DFT results

When a single oxygen vacancy near the interface between (100)-oriented orthorhombic HfO2 and the amorphous SiO2 beneath it (1.8 Å into the orthorhombic HfO2 from interface 1, total charge 0, reaction: the O vacancy + H2 → 2 H on its cations) is calculated with HSE06 (remark: one path at one site in one model; an end point may not be fully relaxed; more than one step, with one saddle converged; not checked against measurements), the relative energy of the transition state (zero: separated neutral site and H2 gas molecule) is 0.60 eV.